Relaxed structures from a DFT study of these cases:
- the Si-F pair (Si on Mo's site and F off-centre on a vacant Mo site) in Mo (Im-3m); 108-site supercell
- Si on Mo's site in Mo (Im-3m); 108-site supercell
- F off-centre on a vacant Mo site in Mo (Im-3m); 108-site supercell

They can include metastable forms, forms that only their symmetry keeps from distorting, and reference structures, such as a clean host or a free molecule. Many lattices were held, and may come from another functional. Learned potentials proposed many of the starting structures, and made any amorphous part.

A supercell with Si in place of Mo and F in place of Mo (1 F, 106 Mo and 1 Si atoms), relaxed in r2SCAN:
108
Lattice="0 -9.4647 -9.4647 9.4647 -9.4647 0 -9.4647 -9.4647 0" pbc="T T T"
Mo 3.152 -22.084 -9.462
Mo -0.008 -18.939 -9.457
Mo 3.151 -18.926 -9.455
Mo 6.309 -18.927 -9.462
Mo -6.303 -15.779 -9.463
Mo -3.152 -15.77 -9.462
Mo 0.004 -15.778 -9.458
Mo 3.165 -15.767 -9.457
Mo -3.155 -12.619 -9.457
Mo -0.004 -12.623 -9.462
Mo 0.004 -9.472 -9.463
F -3.259 -21.98 -8.411
Si -1.419 -23.82 -7.886
Mo 1.554 -23.674 -7.887
Mo -4.773 -20.466 -7.943
Mo -1.567 -20.499 -7.934
Mo 1.574 -20.511 -7.886
Mo 4.729 -20.504 -7.889
Mo -7.871 -17.368 -7.895
Mo -1.577 -17.353 -7.884
Mo 1.578 -17.352 -7.894
Mo -4.732 -17.342 -7.884
Mo 4.737 -17.349 -7.886
Mo 7.9 -17.329 -7.887
Mo -4.745 -14.195 -7.887
Mo -1.58 -14.194 -7.883
Mo 1.578 -14.198 -7.884
Mo 4.725 -14.208 -7.934
Mo -1.579 -11.029 -7.887
Mo 1.568 -11.042 -7.884
Mo -0.01 -22.104 -6.33
Mo -6.304 -18.935 -6.316
Mo -3.152 -18.927 -6.318
Mo -0.007 -18.944 -6.321
Mo 3.151 -18.926 -6.303
Mo -6.304 -15.782 -6.295
Mo -3.152 -15.774 -6.302
Mo 0.008 -15.782 -6.295
Mo 3.169 -15.767 -6.321
Mo 6.329 -15.764 -6.33
Mo -6.313 -12.621 -6.308
Mo -3.155 -12.619 -6.295
Mo -0.001 -12.623 -6.302
Mo 3.152 -12.623 -6.318
Mo -3.153 -9.461 -6.308
Mo 0.008 -9.471 -6.295
Mo 0.032 -6.342 -6.287
Mo 6.312 -12.621 -6.236
Mo 7.884 -14.194 -4.758
Mo -1.582 -20.51 -4.745
Mo 1.574 -20.513 -4.739
Mo -4.728 -17.352 -4.726
Mo -1.583 -17.35 -4.73
Mo 1.579 -17.354 -4.733
Mo 4.739 -17.348 -4.739
Mo -7.882 -14.196 -4.728
Mo -4.733 -14.195 -4.732
Mo -1.579 -14.195 -4.709
Mo 1.576 -14.191 -4.73
Mo 4.735 -14.192 -4.745
Mo -4.736 -11.039 -4.739
Mo -1.58 -11.042 -4.732
Mo 1.578 -11.047 -4.726
Mo 4.74 -11.05 -4.75
Mo -1.578 -7.892 -4.728
Mo 1.583 -7.893 -4.732
Mo -3.151 -18.928 -3.153
Mo 0.008 -18.922 -3.163
Mo 3.148 -15.782 -3.163
Mo 6.312 -15.77 -3.162
Mo -6.312 -12.622 -3.158
Mo 3.153 -12.624 -3.153
Mo 9.46 -12.622 -3.162
Mo -3.153 -9.463 -3.158
Mo 3.148 -9.458 -3.154
Mo 0.011 -6.321 -3.157
Mo -6.295 -15.766 -3.137
Mo -3.151 -15.765 -3.141
Mo -0.013 -15.762 -3.138
Mo -3.158 -12.617 -3.107
Mo -0.009 -12.624 -3.141
Mo 6.306 -12.616 -3.14
Mo -6.293 -9.481 -3.145
Mo -0.008 -9.48 -3.137
Mo -1.576 -17.357 -1.58
Mo 1.579 -17.353 -1.588
Mo -4.738 -14.187 -1.57
Mo 1.582 -14.198 -1.58
Mo 4.73 -14.194 -1.583
Mo -7.9 -11.038 -1.588
Mo -4.739 -11.036 -1.582
Mo -1.588 -11.036 -1.57
Mo 1.579 -11.046 -1.574
Mo 4.727 -11.036 -1.584
Mo 7.884 -11.04 -1.583
Mo -4.737 -7.874 -1.588
Mo -1.574 -7.876 -1.581
Mo 1.581 -7.891 -1.581
Mo 4.736 -7.888 -1.574
Mo -1.579 -4.731 -1.59
Mo 1.566 -4.736 -1.581
Mo -1.594 -14.18 -1.506
Mo -3.143 -15.775 -0.005
Mo 0.035 -15.81 -0.017
Mo -6.335 -12.619 -0.032
Mo 0.001 -12.631 -0.005
Mo -6.306 -9.469 -0.001
Mo -3.156 -9.44 -0.032

A supercell with Si in place of Mo and F in place of Mo (1 F, 106 Mo and 1 Si atoms), relaxed in r2SCAN:
108
Lattice="0 -9.4647 -9.4647 9.4647 -9.4647 0 -9.4647 -9.4647 0" pbc="T T T"
Mo -0.003 -25.237 -9.461
Mo 3.149 -25.236 -9.463
F -4.197 -22.095 -9.454
Mo -6.303 -18.924 -9.463
Mo 3.151 -18.931 -9.46
Mo -3.156 -15.771 -9.463
Mo 0.003 -15.775 -9.462
Mo -0.016 -12.621 -9.463
Mo 3.076 -12.621 -9.463
Mo 1.536 -23.663 -7.886
Si -1.625 -23.604 -7.945
Mo -1.597 -20.56 -7.899
Mo -4.703 -20.466 -7.858
Mo 1.578 -20.508 -7.888
Mo 4.73 -20.508 -7.891
Mo -7.885 -17.355 -7.891
Mo -1.575 -17.363 -7.885
Mo 1.577 -17.353 -7.892
Mo 4.731 -17.364 -7.887
Mo -4.736 -17.34 -7.888
Mo 7.894 -17.322 -7.883
Mo -4.75 -14.196 -7.888
Mo -1.575 -14.198 -7.886
Mo 1.601 -14.196 -7.888
Mo 4.82 -14.23 -7.854
Mo -1.575 -11.027 -7.886
Mo 1.583 -11.044 -7.889
Mo -0.003 -22.088 -6.312
Mo 3.149 -22.086 -6.313
Mo -6.299 -18.936 -6.317
Mo -3.16 -18.941 -6.316
Mo -0.021 -18.946 -6.325
Mo 3.142 -18.925 -6.304
Mo 6.307 -18.925 -6.309
Mo -6.319 -15.781 -6.303
Mo -3.156 -15.78 -6.304
Mo 0.01 -15.786 -6.299
Mo 3.175 -15.764 -6.32
Mo 6.309 -15.769 -6.315
Mo 9.453 -15.77 -6.315
Mo -3.156 -12.621 -6.313
Mo 0.003 -12.622 -6.309
Mo 3.166 -12.619 -6.307
Mo 6.322 -12.614 -6.273
Mo 0.007 -9.459 -6.3
Mo 7.894 -14.201 -4.762
Mo -1.574 -20.504 -4.723
Mo 1.573 -20.511 -4.736
Mo -4.729 -17.353 -4.731
Mo -1.575 -17.351 -4.734
Mo 1.581 -17.355 -4.729
Mo 4.739 -17.348 -4.736
Mo -7.885 -14.193 -4.729
Mo -4.736 -14.196 -4.744
Mo -1.575 -14.199 -4.722
Mo 1.577 -14.192 -4.732
Mo 4.731 -14.197 -4.72
Mo -4.738 -11.038 -4.745
Mo -1.574 -11.04 -4.741
Mo 1.578 -11.042 -4.73
Mo 4.731 -11.041 -4.723
Mo -1.573 -7.892 -4.727
Mo 1.572 -7.88 -4.739
Mo -3.153 -18.927 -3.158
Mo 0.005 -18.919 -3.165
Mo 3.142 -15.78 -3.16
Mo 6.307 -15.776 -3.159
Mo -6.303 -12.622 -3.161
Mo -3.133 -12.619 -3.168
Mo 3.151 -12.624 -3.153
Mo 6.306 -12.618 -3.15
Mo -3.16 -9.468 -3.152
Mo 3.143 -9.459 -3.161
Mo 0.007 -6.319 -3.16
Mo 0 -3.155 -3.154
Mo -6.299 -15.767 -3.149
Mo -3.16 -15.768 -3.144
Mo -0.021 -15.759 -3.138
Mo -0.004 -12.62 -3.149
Mo -6.294 -9.479 -3.14
Mo -0.016 -9.474 -3.146
Mo -1.574 -17.361 -1.58
Mo 1.573 -17.348 -1.574
Mo -4.703 -14.226 -1.618
Mo 1.578 -14.196 -1.576
Mo 4.73 -14.193 -1.576
Mo -7.884 -11.04 -1.58
Mo -4.698 -11.001 -1.618
Mo -1.591 -11.039 -1.58
Mo 1.577 -11.042 -1.578
Mo 4.728 -11.04 -1.58
Mo 7.887 -11.04 -1.579
Mo -4.738 -7.874 -1.582
Mo -1.574 -7.878 -1.58
Mo 1.578 -7.889 -1.578
Mo 4.731 -7.897 -1.578
Mo -1.575 -4.734 -1.593
Mo 1.583 -4.731 -1.576
Mo -1.597 -14.186 -1.524
Mo -0.021 -12.606 -0.013
Mo 3.144 -12.617 -0.002
Mo 6.302 -12.62 0
Mo -3.133 -9.452 0
Mo -0.004 -9.47 0
Mo 6.306 -9.469 -0.002
Mo 3.166 -6.313 -0.001
Mo 6.322 -6.346 -0.006
Mo 0 -0.001 0

A supercell with Si in place of Mo and F in place of Mo (1 F, 106 Mo and 1 Si atoms), relaxed in r2SCAN:
108
Lattice="0 -9.4647 -9.4647 9.4647 -9.4647 0 -9.4647 -9.4647 0" pbc="T T T"
Mo 0.001 -25.251 -9.463
Mo 0.001 -22.072 -9.463
Mo -3.158 -18.929 -9.461
Mo 0.003 -18.924 -9.462
Mo 6.307 -18.929 -9.461
Mo 0.003 -9.47 -9.462
Mo -3.106 -22.055 -9.416
Mo 6.358 -15.804 -9.416
Si -1.524 -23.662 -7.857
Mo 1.524 -23.662 -7.891
Mo -4.727 -20.509 -7.893
Mo -1.581 -20.545 -7.888
Mo 1.567 -20.513 -7.901
Mo 4.721 -20.502 -7.883
Mo -4.744 -17.357 -7.883
Mo -1.582 -17.368 -7.887
Mo 1.581 -17.36 -7.879
Mo -7.898 -17.345 -7.901
Mo 4.737 -17.35 -7.893
Mo 7.884 -17.314 -7.888
Mo -4.755 -14.197 -7.891
Mo -1.582 -14.197 -7.894
Mo 1.59 -14.197 -7.89
Mo 4.772 -14.197 -7.879
Mo -1.582 -11.026 -7.887
Mo 1.581 -11.034 -7.879
Mo 0.005 -22.077 -6.296
Mo -3.148 -18.929 -6.309
Mo 0.004 -18.93 -6.309
Mo 3.155 -18.927 -6.311
Mo -6.313 -15.771 -6.311
Mo -3.158 -15.773 -6.321
Mo 0.001 -15.775 -6.318
Mo 3.156 -15.77 -6.309
Mo 6.304 -15.78 -6.299
Mo -6.313 -12.623 -6.311
Mo -3.158 -12.621 -6.321
Mo 0.001 -12.619 -6.318
Mo 3.156 -12.624 -6.309
Mo 6.304 -12.614 -6.299
Mo -3.148 -9.465 -6.309
Mo 0.004 -9.465 -6.309
Mo 3.155 -9.467 -6.311
Mo 0.005 -6.318 -6.296
Mo 7.883 -14.197 -4.767
Mo -1.581 -20.504 -4.732
Mo 1.582 -20.498 -4.741
Mo 4.723 -17.355 -4.737
Mo -4.724 -17.348 -4.723
Mo -1.582 -17.348 -4.729
Mo 1.567 -17.345 -4.722
Mo -7.887 -14.197 -4.729
Mo -4.725 -14.197 -4.735
Mo -1.56 -14.197 -4.744
Mo 1.573 -14.197 -4.731
Mo 4.728 -14.197 -4.73
Mo -4.724 -11.046 -4.723
Mo -1.582 -11.046 -4.729
Mo 1.567 -11.049 -4.722
Mo 4.723 -11.039 -4.737
Mo -1.581 -7.891 -4.732
Mo 1.582 -7.896 -4.741
Mo 0 -18.937 -3.156
Mo -6.304 -15.77 -3.152
Mo -3.124 -15.806 -3.195
Mo -0.015 -15.772 -3.152
Mo 3.154 -15.771 -3.153
Mo 6.309 -15.773 -3.155
Mo -9.463 -12.62 -3.156
Mo -6.304 -12.624 -3.152
Mo -3.124 -12.588 -3.195
Mo -0.015 -12.622 -3.152
Mo 3.154 -12.623 -3.153
Mo 6.309 -12.621 -3.155
Mo -3.155 -9.455 -3.153
Mo 0 -9.457 -3.156
Mo 6.31 -9.475 -3.153
Mo 0.002 -6.309 -3.156
Mo -6.31 -9.464 -3.149
Mo 3.155 -9.465 -3.149
Mo -1.555 -17.36 -1.578
Mo 1.573 -17.346 -1.577
Mo -4.805 -14.197 -1.577
Mo 1.53 -14.197 -1.581
Mo 4.715 -14.197 -1.578
Mo -7.883 -11.041 -1.58
Mo -4.717 -11.046 -1.574
Mo -1.555 -11.034 -1.578
Mo 1.573 -11.049 -1.577
Mo 4.727 -11.04 -1.579
Mo 7.886 -11.041 -1.577
Mo -4.738 -7.89 -1.579
Mo -1.579 -7.888 -1.577
Mo 1.582 -7.888 -1.58
Mo 4.747 -7.884 -1.574
Mo -1.586 -4.732 -1.593
Mo 1.566 -4.732 -1.578
F -2.613 -14.197 -1.491
Mo 3.151 -15.773 0
Mo -6.295 -12.622 0
Mo 3.151 -12.621 0
Mo 6.307 -12.618 -0.001
Mo -6.31 -9.465 -0.001
Mo 3.155 -9.464 -0.001
Mo -3.157 -6.311 -0.001
Mo 0.005 -6.312 0
Mo 3.169 -6.307 0
Mo 0.005 -3.153 0

A supercell with Si in place of Mo and F in place of Mo (1 F, 106 Mo and 1 Si atoms), relaxed in r2SCAN:
108
Lattice="0 -9.4647 -9.4647 9.4647 -9.4647 0 -9.4647 -9.4647 0" pbc="T T T"
Mo 3.151 -18.933 -9.455
Mo 6.307 -18.928 -9.452
Mo 3.156 -15.777 -9.452
Mo 6.306 -15.778 -9.454
Si -1.57 -23.654 -7.892
Mo 1.539 -23.662 -7.883
Mo -4.734 -20.507 -7.886
Mo -1.578 -20.546 -7.883
Mo 1.582 -20.502 -7.884
Mo 4.731 -20.524 -7.913
Mo -7.887 -17.354 -7.886
Mo -4.734 -17.353 -7.881
Mo -1.581 -17.366 -7.885
Mo 1.56 -17.353 -7.913
Mo 7.897 -17.306 -7.904
Mo -4.746 -14.201 -7.885
Mo -1.576 -14.195 -7.883
Mo 1.598 -14.202 -7.884
Mo 4.778 -14.188 -7.904
Mo -1.582 -11.022 -7.884
Mo 1.576 -11.043 -7.884
F 4.694 -17.39 -6.853
Mo 3.117 -18.967 -6.353
Mo -3.156 -22.07 -6.303
Mo 0.007 -22.077 -6.308
Mo -3.156 -18.929 -6.308
Mo -0.009 -18.931 -6.308
Mo -9.45 -15.776 -6.303
Mo -6.309 -15.775 -6.308
Mo -3.155 -15.775 -6.307
Mo -0.008 -15.772 -6.308
Mo 3.127 -15.741 -6.347
Mo 6.347 -15.738 -6.319
Mo -6.312 -12.628 -6.308
Mo -3.153 -12.628 -6.308
Mo 0 -12.619 -6.317
Mo 3.157 -12.615 -6.309
Mo -3.121 -9.493 -6.347
Mo 0.005 -9.462 -6.309
Mo 3.155 -9.465 -6.31
Mo 7.881 -14.203 -4.784
Mo -1.572 -20.51 -4.718
Mo 1.58 -20.504 -4.748
Mo -4.737 -17.357 -4.717
Mo -1.58 -17.351 -4.728
Mo 1.578 -17.356 -4.737
Mo 4.741 -17.343 -4.666
Mo -7.89 -14.191 -4.718
Mo -4.731 -14.2 -4.728
Mo -1.57 -14.19 -4.706
Mo 1.585 -14.204 -4.743
Mo 4.733 -14.196 -4.739
Mo -4.737 -11.041 -4.737
Mo -1.585 -11.034 -4.743
Mo 1.575 -11.044 -4.718
Mo 4.737 -11.044 -4.733
Mo -1.576 -7.887 -4.739
Mo 1.575 -7.883 -4.733
Mo -0.004 -18.925 -3.154
Mo 3.156 -18.928 -3.166
Mo -0.001 -15.777 -3.151
Mo 3.156 -15.774 -3.164
Mo 6.309 -15.775 -3.161
Mo -9.464 -12.619 -3.156
Mo -6.305 -12.624 -3.154
Mo -3.158 -12.621 -3.151
Mo 0 -12.62 -3.152
Mo 3.159 -12.622 -3.156
Mo 6.307 -12.619 -3.157
Mo -3.154 -9.463 -3.164
Mo -0.002 -9.461 -3.156
Mo 3.155 -9.464 -3.154
Mo 6.31 -9.463 -3.151
Mo 0.001 -6.313 -3.157
Mo 3.156 -6.309 -3.151
Mo -3.155 -15.775 -3.147
Mo -1.584 -17.352 -1.573
Mo 1.575 -17.35 -1.576
Mo -4.732 -14.203 -1.573
Mo 1.57 -14.189 -1.584
Mo 4.732 -14.2 -1.579
Mo -7.894 -11.049 -1.587
Mo -4.731 -11.045 -1.576
Mo -1.569 -11.05 -1.584
Mo 1.585 -11.034 -1.561
Mo 4.728 -11.037 -1.579
Mo 7.876 -11.03 -1.563
Mo -4.737 -7.892 -1.569
Mo -1.58 -7.887 -1.579
Mo 1.582 -7.891 -1.579
Mo -1.566 -4.721 -1.596
Mo 1.59 -4.744 -1.563
Mo -1.589 -14.209 -1.524
Mo 4.732 -7.887 -1.534
Mo 0.015 -15.777 -0.008
Mo 3.153 -15.775 -0.003
Mo -6.309 -12.616 -0.002
Mo -3.157 -12.605 -0.008
Mo 0.004 -12.616 -0.005
Mo 3.149 -12.629 -0.004
Mo -9.461 -9.463 -0.002
Mo -6.312 -9.467 0
Mo -3.155 -9.466 -0.003
Mo -0.009 -9.471 -0.004
Mo -3.155 -6.31 -0.002
Mo -0.008 -6.307 -0.005
Mo -3.152 -3.163 -0.005
Mo 0 -3.155 -0.004

A supercell with Si in place of Mo and F in place of Mo (1 F, 106 Mo and 1 Si atoms), relaxed in r2SCAN:
108
Lattice="0 -9.4647 -9.4647 9.4647 -9.4647 0 -9.4647 -9.4647 0" pbc="T T T"
Mo -6.308 -18.939 -9.463
Mo -3.154 -18.932 -9.46
Mo 3.157 -18.919 -9.463
Mo 6.311 -18.927 -9.46
Mo -3.159 -15.773 -9.463
Mo 3.156 -15.773 -9.463
Mo -3.159 -12.621 -9.463
Mo 3.156 -12.621 -9.463
Si -1.56 -23.662 -7.887
F 2.629 -23.662 -7.887
Mo -1.576 -20.552 -7.887
Mo -4.732 -20.509 -7.887
Mo 1.556 -20.499 -7.887
Mo 4.726 -20.503 -7.887
Mo -7.909 -17.36 -7.887
Mo -4.739 -17.356 -7.887
Mo -1.577 -17.367 -7.887
Mo 1.579 -17.354 -7.887
Mo 4.733 -17.35 -7.887
Mo 7.888 -17.306 -7.887
Mo -4.642 -14.197 -7.887
Mo -1.556 -14.197 -7.887
Mo 1.6 -14.197 -7.887
Mo 4.776 -14.197 -7.887
Mo -1.577 -11.027 -7.887
Mo 1.579 -11.04 -7.887
Mo 0.006 -22.079 -6.305
Mo 3.115 -22.05 -6.276
Mo -3.154 -18.932 -6.314
Mo -0.003 -18.925 -6.308
Mo 3.157 -18.919 -6.312
Mo 6.311 -18.927 -6.314
Mo -6.349 -15.808 -6.276
Mo -3.159 -15.773 -6.311
Mo -0.002 -15.776 -6.308
Mo 3.156 -15.773 -6.311
Mo 6.306 -15.777 -6.307
Mo -3.159 -12.621 -6.311
Mo -0.002 -12.618 -6.308
Mo 3.156 -12.621 -6.311
Mo 6.306 -12.617 -6.307
Mo -0.003 -9.469 -6.308
Mo 3.157 -9.475 -6.312
Mo 0.006 -6.315 -6.305
Mo 7.888 -14.197 -4.778
Mo -1.558 -20.516 -4.741
Mo 1.581 -20.516 -4.742
Mo -1.582 -17.362 -4.723
Mo 1.584 -17.357 -4.727
Mo 4.745 -17.357 -4.728
Mo -4.742 -17.349 -4.735
Mo -7.909 -14.197 -4.725
Mo -4.739 -14.197 -4.728
Mo -1.577 -14.197 -4.718
Mo 1.579 -14.197 -4.731
Mo 4.733 -14.197 -4.734
Mo -4.742 -11.045 -4.735
Mo -1.582 -11.033 -4.723
Mo 1.584 -11.037 -4.727
Mo 4.745 -11.038 -4.728
Mo -1.558 -7.878 -4.741
Mo 1.581 -7.878 -4.742
Mo -0.005 -18.929 -3.155
Mo 3.149 -18.929 -3.155
Mo -3.154 -15.77 -3.152
Mo -0.003 -15.776 -3.159
Mo 3.157 -15.773 -3.165
Mo 6.311 -15.77 -3.157
Mo -3.154 -12.624 -3.152
Mo -0.003 -12.618 -3.159
Mo 3.157 -12.622 -3.165
Mo 6.311 -12.624 -3.157
Mo -3.155 -9.465 -3.155
Mo -0.005 -9.465 -3.155
Mo 3.149 -9.465 -3.155
Mo 6.31 -9.465 -3.155
Mo -0.003 -6.311 -3.151
Mo -0.003 -3.153 -3.151
Mo -6.308 -12.622 -3.145
Mo 3.157 -6.308 -3.145
Mo -1.558 -17.343 -1.568
Mo 1.581 -17.343 -1.568
Mo -4.732 -14.197 -1.576
Mo 1.556 -14.197 -1.585
Mo 4.726 -14.197 -1.582
Mo -1.558 -11.051 -1.568
Mo 1.581 -11.051 -1.568
Mo -7.881 -11.037 -1.583
Mo -4.72 -11.038 -1.582
Mo 4.723 -11.045 -1.575
Mo 7.883 -11.033 -1.587
Mo -4.742 -7.885 -1.575
Mo -1.582 -7.897 -1.587
Mo 1.584 -7.893 -1.583
Mo 4.745 -7.892 -1.582
Mo -1.577 -4.732 -1.592
Mo 1.579 -4.732 -1.579
Mo -1.576 -14.197 -1.532
Mo 0.006 -15.779 -0.005
Mo 3.115 -15.808 -0.034
Mo -3.159 -12.617 -0.003
Mo 0.006 -12.615 -0.005
Mo 3.115 -12.586 -0.034
Mo -0.003 -9.461 -0.002
Mo -0.002 -6.312 -0.002
Mo 6.306 -6.313 -0.003
Mo -0.002 -3.153 -0.002
Mo -0.003 -0.004 -0.002

A supercell with Si in place of Mo and F in place of Mo (1 F, 106 Mo and 1 Si atoms), relaxed in r2SCAN:
108
Lattice="0 -9.4647 -9.4647 9.4647 -9.4647 0 -9.4647 -9.4647 0" pbc="T T T"
Mo 3.154 -22.086 -9.463
Mo -6.312 -18.939 -9.463
Mo -3.157 -18.94 -9.464
Mo 3.154 -18.928 -9.464
Mo -6.31 -15.776 -9.463
Mo -0.001 -15.774 -9.46
Mo 3.159 -15.767 -9.463
Si -1.554 -23.659 -7.887
Mo 1.54 -23.661 -7.887
F -4.717 -21.551 -7.887
Mo -1.56 -20.516 -7.887
Mo 1.581 -20.507 -7.887
Mo 4.732 -20.514 -7.887
Mo -7.881 -17.358 -7.887
Mo -4.732 -17.394 -7.887
Mo -1.581 -17.368 -7.887
Mo 1.579 -17.351 -7.887
Mo 4.73 -17.369 -7.887
Mo 7.884 -17.317 -7.887
Mo 4.776 -14.277 -7.887
Mo -4.746 -14.209 -7.887
Mo -1.579 -14.2 -7.887
Mo 1.591 -14.191 -7.887
Mo -1.58 -11.032 -7.887
Mo 1.565 -11.022 -7.887
Mo 0.014 -22.082 -6.305
Mo -3.121 -22.045 -6.283
Mo -3.157 -18.94 -6.311
Mo 0.006 -18.927 -6.307
Mo 3.154 -18.928 -6.311
Mo -6.31 -15.776 -6.312
Mo -3.156 -15.775 -6.31
Mo -0.001 -15.774 -6.314
Mo 3.159 -15.767 -6.311
Mo 6.304 -15.777 -6.308
Mo -6.311 -12.621 -6.311
Mo -3.157 -12.621 -6.308
Mo -0.009 -12.622 -6.308
Mo 3.118 -12.583 -6.276
Mo -3.153 -9.463 -6.309
Mo -0.008 -9.463 -6.307
Mo 3.153 -9.474 -6.312
Mo 0.006 -6.316 -6.31
Mo 7.881 -14.188 -4.779
Mo -1.584 -20.511 -4.739
Mo 1.572 -20.513 -4.733
Mo -4.736 -17.357 -4.733
Mo -1.588 -17.367 -4.743
Mo 1.571 -17.348 -4.719
Mo 4.737 -17.348 -4.736
Mo -7.891 -14.21 -4.726
Mo -4.732 -14.2 -4.732
Mo -1.571 -14.21 -4.713
Mo 1.586 -14.185 -4.738
Mo 4.732 -14.188 -4.732
Mo -4.737 -11.04 -4.732
Mo -1.576 -11.048 -4.728
Mo 1.583 -11.042 -4.733
Mo 4.735 -11.022 -4.722
Mo -1.567 -7.886 -4.721
Mo 1.586 -7.9 -4.747
Mo -0.002 -22.078 -3.159
Mo -0.002 -18.925 -3.155
Mo 3.152 -18.926 -3.162
Mo -6.307 -15.772 -3.156
Mo -3.159 -15.773 -3.152
Mo 0 -15.773 -3.154
Mo 3.158 -15.772 -3.154
Mo 6.306 -15.773 -3.158
Mo -6.31 -12.623 -3.163
Mo -3.154 -12.621 -3.154
Mo -0.002 -12.613 -3.15
Mo 6.311 -12.621 -3.155
Mo -3.15 -9.461 -3.16
Mo -0.002 -9.46 -3.154
Mo 0 -6.308 -3.156
Mo -3.15 -18.926 -3.15
Mo 3.154 -12.623 -3.147
Mo 3.152 -9.461 -3.148
Mo -1.567 -17.351 -1.589
Mo 1.586 -17.364 -1.563
Mo -4.733 -14.188 -1.578
Mo 1.574 -14.21 -1.583
Mo 4.732 -14.2 -1.578
Mo -7.882 -11.042 -1.577
Mo -4.73 -11.022 -1.588
Mo -1.584 -11.047 -1.571
Mo 1.572 -11.048 -1.576
Mo 4.728 -11.04 -1.578
Mo 7.888 -11.048 -1.582
Mo -4.736 -7.892 -1.577
Mo -1.588 -7.902 -1.567
Mo 1.571 -7.883 -1.59
Mo 4.737 -7.884 -1.574
Mo -1.571 -4.745 -1.597
Mo 1.586 -4.72 -1.571
Mo -1.584 -14.188 -1.53
Mo 0.006 -15.781 0
Mo -6.347 -12.583 -0.034
Mo -3.121 -12.58 -0.027
Mo 0.014 -12.617 -0.005
Mo 6.308 -12.621 -0.001
Mo 0.006 -9.462 -0.003
Mo 6.311 -9.463 -0.001
Mo 9.457 -9.463 -0.002
Mo -3.156 -6.31 0
Mo 6.304 -6.312 -0.002
Mo -0.009 -3.158 -0.002
